Calculated properties

| Crystal | Symmetry | Case | Functional | Result |
|---|---|---|---|---|
| tetragonal Bi<sub>3</sub>S<sub>3</sub>O<sub>2</sub> | I4/mmm | - | vdW-DF | calculated lowest direct band-gap energy E<sub>dir</sub> 0.462 eV |
| orthorhombic TiZrHf<sub>2</sub>O<sub>8</sub> | Cmm2 | (001) plane strained biaxially by +2.4%, remaining dimensions unchanged | hybrid DFT (HSE06) | calculated lowest direct band-gap energy E<sub>dir</sub> 4.226 eV; strain energy 19.09 meV per atom; direction-averaged in-plane stress σ<sub>ip</sub> (positive for tension) 9.905 GPa |
| tetragonal HgMgTe<sub>2</sub> | I-42d | under an applied pressure of 1 GPa | hybrid DFT (HSE06) | calculated lowest direct band-gap energy E<sub>dir</sub> 1.671 eV |
| NaSrIrH6 | P3m1 | - | DSH+SOC | calculated lowest direct band-gap energy E<sub>dir</sub> 5.334 eV |